First-principles data

When Ti3B [Pmn21, No. 31] is calculated with DFT-r2SCAN, the density is 4.57 g/cm³, the energy above competing phases is 17 meV/atom, the cohesive energy is 5.49 eV/atom and the states at Fermi level is 0.57 per eV per atom.

When FeGa2Ti6O6 [C2/m, No. 12] is calculated with DFT-r2SCAN, the bulk modulus is 168 GPa.